[r²SCAN] CsCo₄Te₄ (C2/m): max. atomic moment = 2.12 μ_B, saturation magnetization = 0.00 T, absolute DOS spin polarization at E_F = 0.00 %, energy by which FM order is favored over the best competing order = -37.8 meV per magnetic atom